First-principles data

With HSE, we obtain for pyrochlore Ce2Nd2O7 (remark: 4f levels left out) a calculated E_gap of 3.9 eV.

With a hydrogen-like model (on r²SCAN+rVV10's band mass), we obtain for Br on Se's site in In2GeSe4 (space group C2/m) (remark: a hydrogen-like estimate) a depth of the defect donor level from the conduction band edge (HSE06 hybrid functional) of 0.00 eV and a distance of the deepest charge transition level from the closer band edge, calculated with HSE06 of 0.00 eV.

Calculations on hatchite (AgAs2PbS5Tl) with r²SCAN yield a net magnetic moment μ of 0.0 Bohr magnetons per atom.

Calculations on Cu5InPt6 (space group C2/m, No. 12) with r²SCAN yield an average volume per atom of 14 Å^3/atom.

Calculations on the (0 1 0) face of N4TaY3 (space group Cmmm, No. 65) with GGA-PBEsol yield a surface formation energy of 1.3 J/m2.

Calculations on phosphorus at an interstitial site (P_{i}) in AsBi3Te6 (space group R3m, No. 160) with r²SCAN+rVV10, against HSE06's band edges yield a donor energy level below the bottom of the conduction band of 0.10 eV.

With HSE, we obtain for Al2BiS4 (space group P4/nnc, No. 126) a calculated E_gap of 3.4 eV.

Calculations on rhenium monosilicide (ReSi) (space group P4/nmm, No. 129) with RPA on RPBE's orbitals, for r²SCAN's lowest face yield a RPA surface energy of 2.40 J/m2.

With r²SCAN, we obtain for the (100) surface of Hf3TaO (space group Pm-3m) a surface formation energy of 1.9 J/m2.

With r²SCAN, we obtain for B2O6Pb3 (space group C2/m, No. 12) a shear modulus μ of 16 GPa and a Young's modulus (Y) of 42 GPa.

Calculations on the (131) surface of PrCuGe2 (space group Cmcm) with r²SCAN yield a surface formation energy of 0.9 J/m2.

With r²SCAN, we obtain for CrCu16S8Se24Sn8Zn7 (space group P1, No. 1) a shear modulus μ of 25 GPa and a Young's modulus (Y) of 67 GPa.